B substituting for Si at the metastable form of the coincidence interface of Si-terminated NiSi2(111) with O-terminated α-quartz SiO2(0001), one solute atom per 0.88 nm², matched at 7:4 surface cells, rotated by 19.1°, SiO2 strained by 2.4% and 2.4%
functional: r2SCAN
remark: not checked against measurements; an idealized interface, with no sites tried inside the SiO2; the partner has distorted; the clean interface may be only metastable; the fracture surfaces are metastable; the conductor would break within itself first; the bare oxygen-rich face may have a lower form
surface segregation energy of a substitutional solute from bulk NiSi₂ onto the NiSi₂ fracture surface (< 0 when bound): -1.25 eV